First-principles data

With RPBE, we obtain for interfacial diffusion of Sb at the Rh(111)/α-Al₂O₃(0001) coincidence interface with Al termination (coincidence-site match of 3:1 surface cells, θ = 30°, Al₂O₃ strain -2.2%, -2.2%) (remark: the same calculation in r2SCAN missed its lab check; an idealized interface; the cell's two interfaces act on each other across the thin layer) a relative energy of substitutional Sb, referenced to the most stable Sb state there of 0.00 eV and an energy of the Sb_Rh–V_Rh pair relative to the most stable Sb state there of 0.42 eV.